DFT results

We ran DFT-r2SCAN on Tl2SnMg2Te4 [C2/m] and found that its E_f is -0.61 eV/atom.
We ran PET-OMat-S (machine-learned potential) on Bi2ScAlO6 [R-3] (remark: without LO-TO splitting) and found that its maximum zone-center phonon frequency (no LO-TO splitting) is 664 cm-1.
When Al2B3N5 [I-4m2] is calculated with HSE06+BSE, the binding energy E_bind of the lowest momentum-direct exciton is 0.330 eV and the refractive index n at 589 nm with electron-hole interaction is 2.109.
When MoCo [P4/mmm] (-1% biaxial strain in the (001) plane) is calculated with DFT (LDA), the electronic density of states near the Fermi level (within about 0.2 eV) is 0.588 states/eV per atom, the average band velocity magnitude at EF is 5.824 10⁵ m/s, the ΔE vs. the undeformed cell is 4.018 meV/atom and the avg. in-plane stress (+ = tension) is -5.298 GPa.
We ran r2SCAN+SOC on LaRu2SiAs [I4mm] and found that its mean atomic volume is 18.2 Å³ per atom.
We ran DFT (LDA) on Co2Fe3 [C2/m] and found that its electronic density of states near the Fermi level (within about 0.2 eV) is 0.959 states/eV per atom, its spin polarization ratio near the Fermi energy is -54.33 % and its maximum spin magnetic moment on a single atom is 2.528 Bohr magnetons.
We ran SCAN on Nb3W5 [Cmmm] and found that its mean atomic volume is 16.3 Å³ per atom.
We ran DFT-r2SCAN on Ca2MgSe3 [P-3m1] and found that its calculated density is 3.909 g/cm³, its nearest-neighbor distance averaged over all atoms is 2.867 angstrom, its cell parameter a is 4.088 angstrom, its lattice parameter c is 10.02 angstrom and its Se-site bond length averaged over the 6 nearest neighbours is 2.893 angstrom.
When SrCa3Ag6Ga2 [R3m] is calculated with DFT-r2SCAN, the cell parameter a is 5.771 angstrom, the lattice parameter c is 27.39 angstrom, the calculated density is 6.273 g/cm³ and the nearest-neighbor distance averaged over all atoms is 2.964 angstrom.
When La3RuZn2 [P4/mmm] (under biaxial strain of -0.8% in the (001) plane) is calculated with DFT-HSE06, the computed E_gap is 0.00 eV.
When Si6CSn2Ge3 [C2] (+1.6% biaxial strain in the (001) plane, other dimensions held) is calculated with DFT-r2SCAN, the minimum optical phonon frequency ω_min at the Γ point (imaginary modes negative) is 82.85 cm-1.
When Y3InS [Pm-3m] is calculated with DFT-HSE06 (remark: doubtful: it includes the strain energy of another functional's geometry), the E_f is -1.06 eV/atom.
We ran DFT (LDA) on KSr2O6I [R-3] and found that its E_f is -2.09 eV/atom.
When CdZn3Se2STe [Cm] is calculated with PET-OMAD-S (machine-learned potential) (remark: without LO-TO splitting), the maximum zone-center phonon frequency (no LO-TO splitting) is 271 cm-1.
We ran PBEsol+DMFT on Na2MoBr6 [R-3] and found that its maximum dynamically screened moment of a d shell in the paramagnetic state is 1.936 Bohr magnetons, its largest instantaneous d-shell magnetic moment is 2.368 Bohr magnetons and its quasiparticle mass enhancement is 3.330.
We ran PET-MAD-S 1.6+D3(BJ) (machine-learned potential) on rubidium hexachlorozirconate [R-3] (remark: without LO-TO splitting) and found that its maximum zone-center phonon frequency (no LO-TO splitting) is 335 cm-1.